First-principles data

DFT-PBE gives Li2IrFeO4 in R-3m (external pressure of 6 GPa) (remark: doubtful: the run may have ended in a false, metastable or unconverged electronic or spin state) an average DOS within approximately ±0.2 eV of the Fermi level of 0.939 states/eV per atom, a near-EF spin polarization of 10.83 % and a highest spin magnetic moment among all atomic sites of 2.002 Bohr magnetons.
DFT-PBEsol gives Mg3ZnSe4 in P-43m a computed direct band gap of 2.081 eV.
PET-OMat-S+D3(BJ) (machine-learned potential) gives BiSbTe3 in R3m (uniaxial [1-100] strain of +0.75%) an elastic strain energy of 0.221 meV per atom and a uniaxial normal stress (compression negative) of 0.282 GPa.
MACE-MPA-0 (machine-learned potential) predicts that Sc2OSeTe in Cm (remark: doubtful: the cells may differ in a second way, such as a distortion that only some of them made, so their differences needn't come from the stated change) has a formation enthalpy of -2.01 eV per atom.
PET-MAD-S 1.6 (machine-learned potential) gives HfNbC2 in P4/mmm a C44 of 139.2 GPa, a Poisson's ratio from the Hill-averaged bulk and shear moduli of 0.215, a longitudinal wave velocity of the polycrystalline aggregate of 6.846 km s⁻¹, a polycrystalline shear wave velocity of 4.127 km s⁻¹ and an elastic Debye temperature θD of 597.6 K.
DFT-PBE predicts that SrAl2SnO6 in R32 has a formation enthalpy of -2.43 eV per atom.
DFT-PBE predicts that PdNi5Sn2 in Pmm2 (shear strain of +2.25% between the [100] and [010] directions) has an average DOS within approximately ±0.2 eV of the Fermi level of 0.654 states/eV per atom, an elastic strain energy of 1.338 meV per atom and a shearing stress of 1.398 GPa.
DFT-PBEsol gives TiTa2WAl8 in Imm2 a V/N of 15.5 Å^3/atom.
DFT (LDA) gives TeMoO6 in Pmm2 (remark: doubtful) an average DOS within approximately ±0.2 eV of the Fermi level of 0.140 states/eV per atom.
DFT-PBEsol predicts that nickel monoboride (NiB) in Pnma has an average DOS within approximately ±0.2 eV of the Fermi level of 0.415 states/eV per atom.
PBE0@PBE predicts that GeSiO4 in C2 (+2.4% (001) biaxial strain, out-of-plane dimension fixed) has a computed direct band gap of 7.016 eV.
DFT-PBE gives SrCaPt10 in P6/mmm a formation enthalpy of -0.53 eV per atom.
DFT-PBE gives Pd2GeSi in P21/m an average DOS within approximately ±0.2 eV of the Fermi level of 0.280 states/eV per atom, a VRH shear modulus G of 49.56 GPa and an aggregate Young's modulus Y (VRH) of 131.8 GPa.
DFT-PBEsol gives disilicon dinitride oxide (Si2N2O) in Cmc21 (uniaxial [100] strain of +1.2%) a harmonic average of the effective mass of holes over crystal directions of 1.877 mₑ.
DFT-PBE gives MoNbCN in P4/mmm an average DOS within approximately ±0.2 eV of the Fermi level of 0.568 states/eV per atom and an average Fermi velocity of 5.972 10⁵ m/s.
PBE+U gives Eu3Fe2Sn3 in Cmcm a V/N of 26.8 Å^3/atom.
vdW-DF-C09 gives Au4O3S3 in C2 ((001)-plane biaxial strain: +1%) a computed E_gap of 0.18 eV.
rVV10 predicts that SnCdO2 in P4mm has a V/N of 18.0 Å^3/atom.
DFT-r2SCAN gives W4MoCAs4 in P3m1 (-2.25% (11-20) biaxial strain, out-of-plane dimension fixed) a mean nearest-neighbor separation of 2.416 Å, a smallest first-neighbour distance of arsenic of 2.480 Å and a maximum first-shell As–neighbour separation r_max of 2.518 Å.
WC predicts that RuPbGeTaO6 in F-43m has a formation enthalpy of -1.63 eV per atom.
rigid-ion Morse (force field) predicts that BaSrZrTiO6 in P42/m (remark: doubtful) has a B0 of 171 GPa.
revPBE gives Pb2AlBiO6 in Fm-3m (external pressure of 12 GPa) a harmonic average of the effective mass of holes over crystal directions of 0.555 mₑ.
DFT-PBEsol predicts that Heusler TaRu2Al in Fm-3m (on the lattice of MoRu2Al) has a B0 of 304 GPa.
SCAN gives Ta3WVC5 in Imm2 an average DOS within approximately ±0.2 eV of the Fermi level of 0.430 states/eV per atom.
DFT-PBE gives Cd2AlIn3O8 in R-3m ((0001)-plane biaxial strain: +1.2%) a V/N of 13.7 Å^3/atom.
SevenNet-0 (machine-learned potential) gives CuSbZr2O6 in P4/mmm (remark: without LO-TO splitting) a highest phonon wavenumber at q = 0 (without LO–TO splitting) of 735 cm-1.
PBE+SOC predicts that KBiTi2O6 in Fm-3m (external pressure of 8 GPa) has a V/N of 11.6 Å^3/atom.
rev-vdW-DF2 gives Al2B2N3As in P-6m2 a formation enthalpy of 1.26 eV per atom.
DFT-r2SCAN predicts that a nanosheet of bismuth(III) telluride (Bi2Te3) (-1% in-plane biaxial strain) has an ionization energy of 5.48 eV.
DFT (LDA) gives Sc8AlInN10 in P2/m (+4.5% (001) biaxial strain, out-of-plane dimension fixed) (remark: doubtful: the gap is so narrow that the bands may be inverted) an electron effective mass of 0.34 mₑ.
r2SCAN+rVV10 gives SrMn2BiO6 in I4mm an average DOS within approximately ±0.2 eV of the Fermi level of 0.110 states/eV per atom, a near-EF spin polarization of 100 % and a highest spin magnetic moment among all atomic sites of 2.944 Bohr magnetons.
DFT-PBE gives W2MoO9 in Cmmm ((010)-plane biaxial strain: +1%) a lattice constant a of 7.520 Å, a cell length b of 12.83 Å, a c lattice constant of 3.861 Å, a ρ of 5.418 g cm⁻³, a mean nearest-neighbor separation of 1.920 Å and a smallest first-neighbour distance of tungsten of 1.914 Å.